{"formula": "the reaction Ru(Me-amd)(CO)* → Ru(Me-amd)* + CO* on Ru(10-11)", "case": "Me-amd: N,N'-dimethylacetamidinate", "xc": "harmonic transition-state theory on RPBE//rev-vdW-DF2", "remark": "close to its periodic image, so may depend on the cell's size", "log10 k_fwd (s⁻¹) at 200 °C": 9.8, "log10 k_fwd (s⁻¹) at 300 °C": 10.4, "log10 k_fwd (s⁻¹) at 400 °C": 10.9}